Computed values

r2SCAN+D4 run on C6H3F3 (C2/c), at 6 GPa finished: CBM effective mass = 2.94 mₑ
DFT (PBEsol) run on Al6Si5 (R-3c), at 10 GPa finished: CBM effective mass = 0.21 mₑ
HISS run on C2H3N5O2 (P2_12_12_1, orthorhombic) (remark: doubtful) finished: CBM effective mass = 6.76 mₑ
r2SCAN meta-GGA run on MgPtO3 (P6322) (remark: doubtful) finished: CBM effective mass = 1.31 mₑ
r2SCAN+D3(BJ) run on ordered SnS0.5Se1.5 (P-1, triclinic) (remark: doubtful) finished: CBM effective mass = 0.35 mₑ
rev-vdW-DF2 run on CO2 (Pbcn) finished: CBM effective mass = 0.73 mₑ
HSE06 hybrid DFT run on LiAg2TaSe4 (I-4, tetragonal), -4.5% [100] uniaxial strain (remark: doubtful) finished: CBM effective mass = 0.71 mₑ
MS2 run on Mo3WTe8 (Imm2) (remark: doubtful) finished: CBM effective mass = 0.50 mₑ
TASK run on BeZn5S4Te2 (P3m1, trigonal) finished: CBM effective mass = 0.25 mₑ
rVV10 run on CH4N2Se (Pnma) finished: CBM effective mass = 1.50 mₑ
N12 run on Lu3CuSiSe7 (P6_3, hexagonal), cell parameters taken from La3CuSiSe7 finished: CBM effective mass = 0.43 mₑ
vdW-DF-cx run on Ba2MnB2O6 (C2/m, monoclinic), ferromagnetic finished: CBM effective mass = 3.58 mₑ